{"compound": "WTe2(001)/tetragonal YSi2(101)", "method": "r2SCAN+rVV10", "work of separation [J/m2]": 0.781, "closest atomic contact across the interface [angstrom]": 3.07, "ΔΦ (WTe2 relative to YSi2) [eV]": 1.75}
{"compound": "I4/mmm Ca4As2O(001) on F-43m AlSb(110)", "method": "r2SCAN+rVV10", "work of separation [J/m2]": 0.486, "closest atomic contact across the interface [angstrom]": 2.70, "interface dipole potential [eV]": -1.58}
{"compound": "Pt(111)/InTaO4(010) interface", "method": "r2SCAN+rVV10", "remark": "this method failed a lab check: a work of adhesion's change between two substrates", "work of separation [J/m2]": 1.49, "work of adhesion (capped at twice the metal surface energy) [J/m2]": 1.49, "θc [deg]": 107}
{"compound": "Sc3InN(111)/rhombohedral MoS2(0001)", "method": "r2SCAN+rVV10", "remark": "this method failed a lab check: work of separation", "work of separation [J/m2]": 1.85}
{"compound": "Fm-3m PbS(110) on C2/m BaBiO3(10-1)", "method": "r2SCAN+rVV10", "work of separation [J/m2]": 0.906, "closest atomic contact across the interface [angstrom]": 1.66, "interface dipole potential [eV]": 0.166}
{"compound": "I4/mcm AgAuF4(110) on P4mm BaTiO3(110)", "method": "r2SCAN+rVV10", "work of separation [J/m2]": 0.862, "closest atomic contact across the interface [angstrom]": 2.10, "interface dipole potential [eV]": -0.796}
{"compound": "RbErS2(0001)/InP(111)B, fit 2", "method": "r2SCAN+rVV10", "work of separation [J/m2]": 0.757, "closest atomic contact across the interface [angstrom]": 2.62, "interface dipole potential [eV]": -3.59}
{"compound": "Fm-3m PbTe(100) on Fm-3m SnTe(100)", "method": "r2SCAN+rVV10", "work of separation [J/m2]": 0.689, "closest atomic contact across the interface [angstrom]": 3.18, "interface dipole potential [eV]": -0.143}
{"compound": "ScNbO4(010)/rhombohedral Al2O3(01-12)", "method": "r2SCAN+rVV10", "work of separation [J/m2]": 2.40, "closest atomic contact across the interface [angstrom]": 1.88, "interface dipole potential [eV]": -0.904}
{"compound": "Al(100)/InBr(010)", "method": "r2SCAN+rVV10", "remark": "this method failed a lab check: work of separation", "work of separation [J/m2]": 0.442}
{"compound": "Fm-3m CaF2(110) on F-43m GaAs(110)", "method": "r2SCAN+rVV10", "work of separation [J/m2]": 0.753, "closest atomic contact across the interface [angstrom]": 2.03, "interface dipole potential [eV]": -2.03}
{"compound": "Y2SiO5(11-1)/Al2Ge2O7(100)", "method": "r2SCAN+rVV10", "work of separation [J/m2]": 1.35, "closest atomic contact across the interface [angstrom]": 1.73, "interface dipole potential [eV]": -1.84}
{"compound": "HoAs(100)/Cu(100)", "method": "r2SCAN+rVV10", "work of separation [J/m2]": 1.93, "closest atomic contact across the interface [angstrom]": 2.53, "ΔΦ (HoAs relative to Cu) [eV]": -0.606}
{"compound": "bcc W(110)/SrSi6N8(100)", "method": "r2SCAN+rVV10", "remark": "this method failed a lab check: work of separation", "work of separation [J/m2]": 3.16}
{"compound": "P4/mbm Nb3B2(100) on P-6m2 WC(10-10)", "method": "r2SCAN+rVV10", "work of separation [J/m2]": 5.10, "closest atomic contact across the interface [angstrom]": 1.51, "ΔΦ (Nb3B2 relative to WC) [eV]": -0.925}
{"compound": "ScAl3(110)/CoCr2O4(110), fit 2", "method": "r2SCAN+rVV10", "remark": "this method failed a lab check: work of separation", "work of separation [J/m2]": 2.37}